Calculated properties

At the HSE06 level, interstitial W in zinc-blende GaSb in F-43m shows a nearest-neighbour W–Ga distance, charge state +2 of 2.63 angstrom, a nearest-neighbour W–Ga distance, charge state +1 of 2.59 angstrom and a nearest-neighbour W–Ga distance, charge state 0 of 2.55 angstrom.